We ran harmonic transition-state theory on r2SCAN+rVV10//rev-vdW-DF2 on the elementary step O2* → 2O* on Rh(211) with an O precoverage of 7.5 × 10¹⁴ atoms/cm² (1.07 nm² surface supercell) (remark: the same calculation in rev-vdW-DF2 missed its lab check on clean surfaces' barriers; an adsorbed state may be short-lived; the layer rearranges into a higher form than its reference, and a lower one may exist; no saddle, as the path falls straight to the products; the slab's lower magnetic state isn't used) and found that its 200 °C forward rate constant, log10(k/s⁻¹) is 12.8, its 300 °C forward rate constant, log10(k/s⁻¹) is 12.8 and its 400 °C forward rate constant, log10(k/s⁻¹) is 12.7.
We ran RPBE//rev-vdW-DF2 on the reaction Ru(CO)4* → Ru(CO)3* + CO* on Ru/Si-terminated CsCl-type RuSi(110) precovered with 16.5 Ru per nm² (0.97 nm² cell) (remark: the program warned about an electronic state; the top lies below the separated reactants or products) and found that its Ea,app (from the gas-phase reactant) is -3.34 eV.
We ran r2SCAN molecular dynamics on the recoil ejection of CuF from the surface of initially bare Cu(111), then modified (added F: 6.1 per nm²) (kick along the outward normal to the group CuF as a whole with ligands that it shared with its neighbours, which has 9 Cu-Cu and 2 F-Cu bonds to the surface and whose Cu lies 1.44 Å below the highest atom, 0.66 nm² cell at 0 K) (remark: this method missed its lab check on differences between elements' cohesive energies; may be off, as the trajectory didn't conserve energy well; the threshold for a recoil of one of its atoms alone could be quite different) and found that its recoil ejection threshold is 5.29 eV and its Eth(recoil)/E_removal(frozen atoms) is 1.06.
We ran r²SCAN on the recoil ejection of H from the surface of Si0.5Ge0.5(100)-(2×1), with one H on each dimer atom (kick along the outward normal to the H atom, which has 1 H-Si bond to the surface and lies 0.08 Å below the highest atom, 1.22 nm² cell at 0 K) (remark: on a coarse k-mesh that may miss the band edges) and found that its calculated pre-recoil slab bandgap is 1.71 eV.
When the reactant adduct in the vapor-phase protolysis step RuCl2(CO)3 + N2H4 → Ru(NH2NH)Cl(CO)3 + HCl (S = 0) is calculated with ωB97X-D3(BJ), the scissile Ru–Cl bond distance is 2.39 Å, the ruthenium-chlorine bond order from Mayer analysis for the bond that the reaction breaks is 0.82, the scissile H–N bond distance is 1.02 Å, the hydrogen-nitrogen bond order from Mayer analysis for the bond that the reaction breaks is 0.97, the r_Ru–N (bond formed during the reaction) is 2.15 Å and the Mayer bond order of the Ru–N bond formed in the reaction is 0.51.
When CH3O on Cp-precovered Ir(111) (1.9 Cp/nm²) (1.61 nm² surface supercell) is calculated with r2SCAN+rVV10//rev-vdW-DF2 (remark: the same calculation in rev-vdW-DF2 missed its lab check on clean surfaces; the layer has a lower arrangement that the search missed; the clean surface's cell may differ in width), the change in adsorption energy relative to the clean surface (positive = weaker binding) is -0.02 eV.
We ran HISS on interstitial C near the SiO2 interfaces with the +c and −c polar faces of 4H-SiC (interface model 3) (0.6 Å into the amorphous SiO2 from interface 2, the C face, (000-1), of 4H-SiC against SiO2, bonded to 1 C + 1 O at charge +2, bonded to 1 C + 1 H + 2 Si at charge -2) (remark: one site in one model; includes a wider rearrangement of the stack; the defect moves or rebonds away from this site; not converged with the cell's size; the same calculation in HSE06 missed its lab check) and found that its effective U for charge state +1 is 0.98 eV and its effective U for charge state 0 is 1.99 eV.
When an O atom (bonded to 2 Ga and 1 Zn at 1.85 to 1.95 Å) in amorphous Ga-Zn oxide (Ga:Zn = 5:1) (defect-free, quenched sample 8) is calculated with r²SCAN (remark: such values missed their lab check; a learned potential made the glass; the sign means little, as η is near 1), the nuclear quadrupole coupling constant C_Q of ¹⁷O is -3.40 MHz and the asymmetry parameter of the nuclear quadrupole interaction is 0.90.